Simulation summary

formula  symmetry  method  n-type doping limit below the CBM [eV]  p-type doping limit relative to the valence band maximum [eV]  lower of the n-type and p-type doping limits [eV]
Zn3Se2S  Cc  the study of doping limits (r2SCAN, against HSE06's band edges)  -0.06  -0.42  -0.42